* initially bare NiSi(010), in the setting Pnma, whose b is the shortest axis, after adsorbing 14.2 O per nm², 1.13 nm² cell: r2SCAN+rVV10 (remark: a rebuilt layer, which a real surface needn't reach; the starting surface has a lower form) number of broken back bonds per cell 45
* β-Si$_{3}$N$_{4}$(10-10) after N → 3 Br substitution at 2.3 sites/nm² on the clean surface, in-plane supercell area: 1.32 nm2: r2SCAN+rVV10 (remark: a rebuilt layer, which a real surface needn't reach) number of broken back bonds per cell 6
* (0001)-oriented GaN with NH$_{2}$ (θ = 0.75) and NH$_{3}$ (θ = 0.25) preadsorbed on separate top Ga atoms, plus HF adsorbed at an areal density of 5.7 × 10¹⁴ cm⁻², in-plane supercell area: 1.05 nm2: r2SCAN+rVV10 (remark: the polar slab has an unscreened field) number of broken back bonds per cell 0
* a rearranged form of bare C54-TiSi2(001), after adsorbing 23.0 O per nm², 1.57 nm² cell: r2SCAN+rVV10 (remark: a rebuilt layer, which a real surface needn't reach) number of broken back bonds per cell 67